When a neutral S vacancy (site 1 of 8) in WMo2SnS8 (P3m1) (36-atom cell) is calculated with rVV10 (remark: doubtful: the cells may differ in a second way, such as a distortion that only some of them made, so their differences needn't come from the stated change), the density of states within about 0.4 eV of the Fermi energy is 0.073 states/eV per atom.

When Ba$_3$In$_4$Sr$_2$ (P$\bar{3}$m1, trigonal) is calculated with PBEsol, the density of states within about 0.4 eV of the Fermi energy is 0.741 states/eV per atom.

When the (1 0 1) surface of Ru$_4$VZr$_5$ (P4/mmm, tetragonal) (d$_{slab}$ = 12.7 Å) is calculated with HSE06, the net magnetization is 0.22 μB/atom.

When a Sn-on-Al substitution in strontium thioaluminate (SrAl$_2$S$_4$) (Cccm, orthorhombic) (site fraction 1/12) is calculated with PBEsol, the calculated maximum bandgap in the neighbourhood of the Fermi energy is 1.745 eV and the calculated energy of the lowest unoccupied state relative to the highest occupied state is 0.094 eV.

We ran r2SCAN on AuNiZn$_3$ (P2$_1$/m, monoclinic) and found that its cell parameter a is 5.982 Å, its b is 3.683 Å, its unit cell dimension c is 6.247 Å, its mass density is 10.92 g/cm³, its average nearest-neighbor distance ⟨d$_{NN}$⟩ is 2.563 Å and its conventional unit-cell parameter β is 93.25 °.

When a Ga-on-Si substitution in GeLu$_2$O$_7$Si (Cm, monoclinic) (site fraction 1/4) is calculated with HSE06, the cell parameter a is 6.784 Å, the b is 9.040 Å, the unit cell dimension c is 4.906 Å, the doped-site bond distance d$_{avg}$, averaged over the 4 nearest neighbours is 1.828 Å and the volume change per atom is 1.589 %.

We ran HSE06 on a neutral As monovacancy (site 1 of 2) in Al$_2$AsGaN$_2$ (P1, triclinic) (24-atom supercell, elemental reference states) (remark: doubtful: it includes the strain energy of another functional's geometry) and found that its defect formation enthalpy ΔH$_f$ is 1.66 eV.

We ran PBEsol on a neutral Ta vacancy in TaMo2CN2 (P-6m2) (24-atom cell, from the pure elements) and found that its defect formation enthalpy ΔH$_f$ is 2.79 eV.

We ran revTPSS on neutral interstitial C in Cr$_2$Pd$_9$Sb (P4/mmm, tetragonal) (24-atom supercell, elemental reference states) (remark: doubtful: it includes the strain energy of another functional's geometry) and found that its defect formation enthalpy ΔH$_f$ is 1.41 eV.

When C15 TaV$_2$ (Fd$\bar{3}$m, cubic) is calculated with vdW-DF3-opt1, the density of states within about 0.4 eV of the Fermi energy is 1.345 states/eV per atom.

We ran PBEsol on Ba2Sr4Te5S (P-1) and found that its longitudinal sound speed in the polycrystalline material is 3.613 km/s, its polycrystalline shear wave velocity is 2.080 km/s and its Debye temperature derived from elastic moduli is 207.6 K.

When Al substituting for Ga in Pt2AgGa (P4/mmm) (1 in 8) is calculated with r2SCAN+SOC, the substitutional energy is -1.08 eV.

We ran r2SCAN on MoPdW$_2$ (P4/nmm, tetragonal) and found that its average volume per atom is 15.5 Å³ per atom.

We ran HSE06 on AgCa$_2$Cu$_3$P$_4$ (P$\bar{4}$m2, tetragonal) and found that its density of states within about 0.4 eV of the Fermi energy is 0.241 states/eV per atom.

When a (100)-oriented film of O$_4$TaW (~8 Å thick ({001} of the parent tetragonal lattice)) is calculated with PBEsol, the cell parameter a is 4.957 Å, the b is 9.921 Å, the average nearest-neighbor distance ⟨d$_{NN}$⟩ is 1.957 Å and the vertical distance between the top and bottom atoms is 7.241 Å.

When a free-standing 2D crystal of S$_{10}$Sn$_3$V$_2$ (C2/m, monoclinic) (1L nanosheet) is calculated with HSE03, the net magnetization is 0.13 μB/atom.